Calculated properties

* MgIn2S4 (space group Imma), on the r2SCAN structure: CAM-B3LYP theoretical lowest direct bandgap 4.58 eV
* Ir2S3 (space group Pbcn): vdW-DF3-opt2 a-axis lattice constant 8.493 Å, cell length b 6.037 Å, c 6.169 Å